First-principles data

a-Al2O3 (7.2 OH/nm²), reaction O-H* + Mo(NtBu)2(NMe2)2 → O-Mo(NtBu)2(NMe2)* + HNMe2 (Mo(NtBu)2(NMe2)2 = bis(tert-butylimido)bis(dimethylamido)molybdenum) at a full inhibitor layer of (dimethylamino)trimethylsilane (bound by SiMe3(NMe2) + H* → SiC3H9* + C2H7N; 2.7 per nm²), less one molecule per cell,, 1.11 nm² supercell by optB88-vdW//r²SCAN+rVV10 (remark: not checked against measurements; from a constrained structure, not a true saddle; one patch of a glass that a learned potential made; the slab has a lower form; the true top may be higher) → transition-state energy (relative to the separated reactants) -0.55 eV, shift of the transition-state energy by the inhibitor (inhibited less uninhibited surface, each at its best site) 0.73 eV
a shorted capacitor of polar (Pca21) ZrO2 (001) between Ru(0001) electrodes, 8 cation planes thick, hcp Ru strained to fit the film, abrupt single-domain model, polarization counted from cubic fluorite by RPBE on r²SCAN+rVV10 geometries (remark: not checked against measurements; the electrode is strained by up to 5.5%) → out-of-plane electric field in the film (negative if it opposes the polarization) 1.0 MV/cm
W(110) surface carrying 1.2 adsorbed fluorine atoms per nm², with no termination before adsorption, reaction 1/2 F2(g) → F(surface), 0.85 nm² surface cell by r²SCAN+rVV10 (remark: this method missed its lab check) → mean reaction energy (from zero up to this coverage) -4.11 eV
tetragonal CuAl2 (copper dialuminide) (I4/mcm, #140), randomly placed Cu atoms on Al sites, concentration 18% on the aluminum sublattice, 11.9 per 100 sites overall by r²SCAN on PBEsol geometries (remark: the lattice partly rebuilt itself on relaxing; a cell changed shape, which a film might not allow) → rough share of the projected density of states at the Fermi level (on Cu) 67 %, rough share of the projected density of states at the Fermi level (on Al) 33 %
SiO2 (silica), recoiling O atom, α-quartz type, PKA coordinated by 2 Si, 180-atom supercell, 0 K, recoil direction [-0.02 0.02 0.01 -1], 43° from the direction to a bonded neighbor, impact parameter 1.1 Å with the Si atom 1.2 Å ahead by r²SCAN molecular dynamics (remark: not checked against measurements) → energy stored in the relaxed damage (after a recoil of 22.6 eV) 9.24 eV, energy stored in the relaxed damage (after a recoil of 24.8 eV) 7.56 eV
amorphous indium gallium zinc oxide with an atomic ratio of In:Ga:Zn = 3:2:1, O atom (bonded to 2 In, 1 Ga and 1 Zn; 3.18 Å from the defect) at an O vacancy (charge 0; the missing O was bonded to 2 In and 1 Ga; nearest metals In at 1.7 Å, In at 1.8 Å, Ga at 2.4 Å, In at 3.0 Å and Ga at 3.4 Å) by r2SCAN (remark: such values missed their lab check; a learned potential made the glass) → quadrupole coupling C_Q of ¹⁷O 1.16 MHz, field-gradient asymmetry η 0.68
isolated W adatom on free-standing graphene containing a Stone-Wales defect by HSE06+rVV10 on r²SCAN+rVV10 geometries (remark: not checked against measurements) → barrier to pass through the sheet from where it lands 3.12 eV
amorphous indium gallium zinc oxide with an atomic ratio of In:Ga:Zn = 5:1:6, O atom (neighbours In at 2.06 Å (which has 6 O), In at 2.07 Å (5 O), Zn at 2.25 Å (5 O), In at 2.27 Å (6 O)), undefected host, quenched structure no. 1, broadening width 1 eV, energies corrected to reproduce the experimental peak in ZnO by r²SCAN with a full core hole (remark: such values missed their lab check; a learned potential made the glass) → onset of the O K-edge absorption (where the cross-section reaches 0.25 Mb) 531.74 eV, centroid of the O K-edge absorption (over 528 to 548 eV) 538.21 eV, peak energy of the O K-edge absorption (1st of 3 peaks) 534.1 eV, peak energy of the O K-edge absorption (2nd of 3 peaks) 538.4 eV, peak energy of the O K-edge absorption (3rd of 3 peaks) 539.6 eV
amorphous Si3N4 film surface with NH2 and NH site densities of 4.3 and 4.3 nm⁻², respectively, reaction N-[C2H6ClSi]* + Ru(EtCp)2 → N-Ru(EtCp)* + [C2H6ClSi]EtCp (Ru(EtCp)2 = bis(ethylcyclopentadienyl)ruthenium) at a full inhibitor layer of dichlorodimethylsilane (bound by SiMe2Cl2 + H* → SiC2H6Cl* + HCl; 2.6 per nm²), less one molecule per cell,, 1.16 nm² supercell, gas pressure 10 Pa by transition-state theory on optB88-vdW//r²SCAN+rVV10 (remark: not checked against measurements; from a constrained structure, not a true saddle; its edge-sharing tetrahedra may be unusually reactive; one patch of a glass that a learned potential made; the slab has a lower form; with estimated vibrations) → log10 of the rate constant of the reaction from the adsorbed state in s⁻¹ (250 °C) -43.5
hexagonal gallium nitride, Al-vacancy pair (Al_Ga–V_Ga), charge 0, spin 3/2, about Cs symmetry, nucleus: Ga with 4 N at 1.92 to 1.96 Å, 1.92 Å from the atom with the most spin, mean of 2 alike, the higher in isotropic coupling's size of 2 such by PBEsol on HSE06 geometries (remark: the isotropic part lacks core polarization) → isotropic ⁶⁹Ga hyperfine coupling a -27.1 MHz, axial ⁶⁹Ga hyperfine coupling b (A∥ = a + 2b) -0.70 MHz
the gas-phase oxidative addition Ru(chd)(CO)2 + Si2H6 → Ru(SiH3)2(chd)(CO)2, chd: 1,3-cyclohexadiene by ωB97X-D3(BJ) (remark: the path may end in a higher isomer of the product) → reaction entropy at 298 K and 1 bar -184.5 J/(mol K), zero-point contribution to the reaction enthalpy 12.1 kJ/mol
unimolecular decomposition of Nb(O)H3(g) to NbH3(g) and O(g) by B2GP-PLYP-D3(BJ)//ωB97X-D3(BJ) (remark: not checked against measurements; a structure keeps a stray imaginary mode) → bond dissociation energy at 0 K 8.20 eV
a-Al2SiO5, reaction Al-O + HF → Al-F + H-O of one molecule with one Al-O bond, one representative bond of length 1.8 Å between the attacked Al (bound to 4 O) and the departing O (bound to 1 Si and 2 Al, at 92° and 138° to the bond) by r²SCAN on r²SCAN+rVV10 geometries (remark: not checked against measurements; a learned potential made the glass; other bonds change too; the search is unsure in glasses with a metal) → energy of the molecule beside the bond before it reacts (relative to the free gas and the empty glass) 0.81 eV
freestanding (111)-oriented ZrO2 thin film 8 cation layers thick, cut from the ferroelectric orthorhombic Pca2_1 phase, polar axis ∥ c, surface O-to-F exchange (2 F per O) at a coverage of 4 exchanged O per 46 Å² on each face by r²SCAN+rVV10 (remark: not checked against measurements) → polar displacement in the film's middle as a share of the bulk's (along the bulk's direction) 71 %, polar displacement of the cations relative to the anions in the film's middle (in-plane magnitude) 0.209 Å, polar displacement of the cations relative to the anions in the film's middle (toward the positive face) 0.060 Å
the gas-phase dissociation ZnMe2(NCMe) → ZnMe2 + MeCN, NCMe: acetonitrile by ωB97M-V//ωB97X-D3(BJ) (remark: not checked against measurements) → bond dissociation energy at 0 K 0.16 eV
two-atom system of uncharged Sc and Mn in free space, for the lowest-energy unrestricted determinant found by scalar-relativistic r²SCAN → expectation value of S² (0.5 Å apart) 2.01, expectation value of S² (0.6 Å apart) 0.00, expectation value of S² (0.7 Å apart) 0.00, expectation value of S² (0.8 Å apart) 0.00, expectation value of S² (0.9 Å apart) 0.00, expectation value of S² (1 Å apart) 0.00
rutile tin dioxide, substitutional Ti impurity at the Sn site, charge +1, spin 1/2, about C2v symmetry, nucleus: Sn with 6 O at 2.02 to 2.20 Å, 2.2 Å from the atom with the most spin, mean of 2 alike by PBEsol on HSE06 geometries (remark: the isotropic part lacks core polarization) → isotropic ¹¹⁹Sn hyperfine coupling a 137 MHz, axial ¹¹⁹Sn hyperfine coupling b (A∥ = a + 2b) 3.72 MHz
clean (111) surface of copper, reaction [C4H9S]* + TaCl5 → Cl* + [C4H9S]TaCl4 at a full inhibitor layer of butanethiol (bound by BuSH → C4H9S* + ½ H2; 6.1 per nm²), 1.48 nm² supercell, gas pressure 10 Pa by transition-state theory on r²SCAN+rVV10 (remark: not checked against measurements; from a constrained structure, not a true saddle; the final products' energy is unknown; the top may be a constrained point on the way into the layer; with estimated vibrations) → log10 of the net rate per site in s⁻¹, ignoring competing reactions (250 °C) -38.7, log10 of the net rate per site in s⁻¹, ignoring competing reactions (400 °C) -30.1, log10 of the net rate per site in s⁻¹, ignoring competing reactions (550 °C) -24.6
α-germanium telluride (R3m, #160), substitutional La impurity at the Ge site by DD-RSH-CAM + a hydrogenic model with r²SCAN's band mass (remark: spin-orbit coupling matters here, and is left out; less sure for a partly filled d or f shell; this method missed its lab check) → transition level above valence band (+1/0) 0.55 eV, transition level below conduction band (+1/0) 0.00 eV
6-atom Ir cluster on bare β-Mo2N(001) by PBEsol (remark: the same calculation in r2SCAN+rVV10 missed its lab check; reactions weren't searched for, so a lower one may exist) → energy of a form that breaks surface bonds, relative to the lowest intact form -0.48 eV
an extra C atom in amorphous Ta4N5, mean over cells, without zero-point energy by PBEsol on rescaled r²SCAN geometries (remark: not checked against measurements; for H in metallic glasses such barriers are mostly above the measured ones; a learned potential made the glass) → activation energy of permeation (per atom, from diamond) 3.32 eV
zinc-blende Ge0.5Si0.5, substitutional Pt impurity at the Ge site by G0W0 from r²SCAN + r²SCAN relaxation energies (remark: spin-orbit coupling matters here, and is left out; less sure for a partly filled d or f shell; a charge may not be stable; not converged with the cell's size; not checked against measurements) → transition level above valence band (-1/-2) 1.14 eV
polar orthorhombic (Pca21) ZrO2 with Cr on 6.25% of the cation sites and compensating vacancies on 1.56% of the O sites, unstressed, one Zr30Cr2O63 special quasi-random structure, single-domain, long axis labelled 1, positive 3 along the polarization relative to the fluorite parent phase by r2SCAN (remark: not checked against measurements) → elastic constant C11 321 GPa, elastic constant C22 374 GPa, elastic constant C33 359 GPa, elastic constant C23 123 GPa, elastic constant C13 95 GPa, elastic constant C12 129 GPa
gas-phase formation of TaHI4 and SiH3SiH2I from TaI5 and Si2H6 via ligand exchange by transition-state theory with Eckart tunneling on ωB97M-V//ωB97X-D3(BJ) (remark: not checked against measurements) → log10 of the rate constant in cm³ molecule⁻¹ s⁻¹ (100 °C, high-pressure limit) -23.1, log10 of the rate constant in cm³ molecule⁻¹ s⁻¹ (200 °C, high-pressure limit) -21.3, log10 of the rate constant in cm³ molecule⁻¹ s⁻¹ (300 °C, high-pressure limit) -20.1, log10 of the rate constant in cm³ molecule⁻¹ s⁻¹ (400 °C, high-pressure limit) -19.3
SiO2 on (001) silicon (model 2), Si atom (bonded to 4 Si at 2.34 to 2.39 Å; 2.3 Å from the defect's centre; 1.5 Å into the Si from the interface) at an O vacancy with added H (charge +1; 1.3 Å into the Si from the interface) in a stack by PBEsol ΔSCF on HSE06 geometries (remark: atoms' shifts narrowly missed their lab check; one small model of the interface; the frozen core made Si's shifts 12% too large in test molecules) → core-level Si 2p binding-energy shift (relative to the same atom without the defect) -0.21 eV, initial-state part of the Si 2p shift (relative to the same atom without the defect) 0.13 eV, final-state (screening) part of the Si 2p shift (relative to the same atom without the defect) -0.34 eV
the gas-phase dissociative electron attachment e⁻ + SeO2F2 → SeO2F⁻ + F by PBE0-D3(BJ)//ωB97X-D3(BJ) (remark: not checked against measurements) → thermochemical threshold energy at 0 K -0.99 eV
the gas-phase dissociative ionization e⁻ + VO(OH) → V(OH)⁺ + O + 2 e⁻ by ωB97M-V//ωB97X-D3(BJ) (remark: not checked against measurements; unsure, as CCSD(T) disagrees) → thermochemical threshold energy at 0 K 13.05 eV
monoclinic hafnium oxide (P21/c, #14), interstitial H, charge +1, C1 symmetry, local vibrational mode: the highest of 2, mainly a stretch of O-H by r2SCAN (remark: the neighbours' giving way would lower it by roughly 2%) → anharmonic fundamental wavenumber (along this mode alone) 3290 cm-1, anharmonic first-overtone wavenumber 6376 cm-1, anharmonic fundamental wavenumber (with D in place of H) 2432 cm-1, anharmonic H/D wavenumber ratio 1.353, anharmonic change of the wavenumber (from the harmonic one) -5.6 %
cubic BN (boron nitride) (F-43m, #216), substitutional P impurity at the B site, charge state 0, defect concentration 1×10²⁰ cm⁻³, T = 300 K, within the RTA by r²SCAN + T-matrix and Boltzmann transport (remark: this method missed its lab check) → phonon frequency (below which 50% of the heat is carried) 6.0 THz, phonon mean free path (below which 50% of the heat is carried) 530 nm
hydrogenated a-Si containing 10 atomic percent hydrogen (represented by H12Si108), reaction Si-Si + H2 → Si-H + H-Si of one molecule with one Si-Si bond, attack on Si bonded to 4 Si at one representative 2.36 Å bond, displacing Si bonded to 4 Si at 88°, 102° and 111° to the breaking bond by r²SCAN+rVV10 (remark: this method missed its lab check on reaction energies; a learned potential made the glass; other bonds change too; some cells of the glass have a lower form) → reaction energy (from the free gas and the empty glass, negative if favourable) 0.97 eV
AlCl3 on unpassivated, bare Al(111), not dissociated, surface concentration 0.91E14 cm-2 by vdW-DF2 (remark: the same calculation in r2SCAN+rVV10 missed its lab check; counts from the monomer, though the vapour can be largely dimers) → adsorption energy (negative if bound) -0.98 eV
the reaction MoCl4* + AlH3* → AlH3Cl* + MoCl3* on Mo(110) by optB88-vdW//rev-vdW-DF2 (remark: this method puts whole depositions too far uphill; a bond is so stretched that an adsorbate may be little more than its pieces) → reaction energy (each species adsorbed separately) 0.74 eV